Computed values

formula	symmetry	system	method	remark	bulk modulus B [GPa]
ReFePdNi5	P4/mmm	-	MACE-MPA-0 (machine-learned potential)	-	204
Ge2BiSbTe5	P1	P1 ordering, 67% unlike pairs	PET-MAD-S 1.6 (machine-learned potential)	-	25
Ti3WGe8	Amm2	-	SevenNet-0 (machine-learned potential)	doubtful: it relaxed to a cell whose proportions differ from the given one's by over 8%	121
stannite Cu2HgSiTe4	-	-	MACE-MPA-0+D3(BJ) (machine-learned potential)	-	53
Ba3SrO4	Pm-3m	-	GGA-PBE	-	72
Hg2ZnTe3	P3m1	-	AM05	-	40
ScAlN2	P4/mmm	-	r²SCAN	-	232
Al2Ni	Fm-3m	on the lattice of Al2Cu	optB86b-vdW	-	91
Cs3RbCl4	Cmmm	-	PET-OMat-S (machine-learned potential)	-	15
BaSrCdAs2	P3m1	-	GGA-PBE	-	32
Sn3Si5	Pm	-	PET-OMAD-S (machine-learned potential)	-	64
In3PAsSb	P3m1	-	GGA-PBEsol	-	53